First-principles data

GGA-PBEsol run on trigonal La3AuGa3Ge2 (P31m, trigonal), Cd atom occupying an Au lattice site (Cd_Au), site fraction 1/6 finished: near-Fermi-level density of states (DOS, window half-width ≈ 0.4 eV) = 0.469 states/eV per atom